DFT results

PBE gives a (11-20)-oriented FeMnSe2 surface (P-3m1, #164) (3.8 Å thick) a net magnetization of 2.0 μB/atom. PBEsol predicts that a thin (110)-oriented layer of PtAu (thickness t ≈ 8 Å) has a unit-cell edge length a of 3.971 Å, a b lattice parameter of 4.090 Å, an average nearest-neighbor distance of 2.759 Å and a height difference Δz between the highest and lowest atoms of 6.021 Å. PBEsol predicts that AlCuTe2 (I-42d, #122) has a unit-cell edge length a of 5.998 Å, a cell parameter along the c axis of 11.95 Å, a volumetric mass density of 5.343 g/cc, an average nearest-neighbor distance of 2.573 Å and a min. internuclear distance of 2.551 Å. Experimentally, it has a = 5.976, c = 11.8 Å (chalcopyrite, 298 K) and a density of 5.5 g/cm³ (chalcopyrite). PBE gives a neutral single vacancy in Ta (Im-3m, #229) (simulation box of 32 atoms) a mean radial displacement of the defect's first coordination shell (positive outward) of -0.153 Å and a largest displacement of a host atom of 0.153 Å. PBE predicts that a (10-10)-oriented PtCrTe4 surface (P-3m1, #164) (13.7 Å thick) (remark: doubtful: it includes the strain energy of another functional's geometry) has a surface formation energy of 0.7 J/m^2. PBEsol gives a Bi-for-Sn substitution in rock-salt SnSb (Fm-3m, #225) (1 out of 16) a near-Fermi-level density of states (DOS, window half-width ≈ 0.4 eV) of 0.473 states/eV per atom. r²SCAN gives a neutral O vacancy (next to 2 Mg and 4 Zn) in Zn2Mg3O5 (C2/m, #12) (30-atom host supercell, chemical potentials taken from the elemental phases) (remark: doubtful: it includes the strain energy of another functional's geometry) an E_form of 5.5 eV. PBEsol predicts that BaSr3Sn4O12 (P-42m) has a CBM effective mass of 0.28 m0. rSCAN predicts that a W-for-Nb substitution in Nb2TaC3 (P-3m1, #164) (1 out of 8) (remark: doubtful: it includes the strain energy of another functional's geometry) has an energy of substitution of 1.7 eV. MACE-MPA-0 (machine-learned potential) gives a Te-for-Se substitution (next to 3 Mo) in MoTaS2Se2 (P3m1, #156) (1 out of 8) (remark: doubtful: it includes the strain energy of another functional's geometry) an energy of substitution of 0.6 eV. LDA predicts that AlIn2Ga9Se12 (P31m) has a CBM effective mass of 0.09 m0. PBE gives a neutral Re vacancy in TaRe2VO8 (Cmmm, #65) (24-atom host supercell, chemical potentials taken from the elemental phases) an E_form of 1.2 eV.